Q: What does PBEsol give for the band of the skeletal bend at C bonded to three C and N (mixed with the skeletal bend at Mo bonded to three N and O; rock of CH3 bonded to C; the 3rd highest in wavenumber of 3 such; 4 modes per cell) at the reacting site after the step O-H* + Mo(NtBu)2(NMe2)2 → O-Mo(NtBu)2(NMe2)* + HNMe2 on alpha-cristobalite SiO2 (101) surface carrying 4.9 × 10¹⁴ single silanols/cm² (cell area 1.6 nm²) (remark: not checked against measurements; the product may have lower forms; less sure, as it couples to atoms that were held)?
A: The out-of-plane IR intensity per cell is 5.9 km/mol.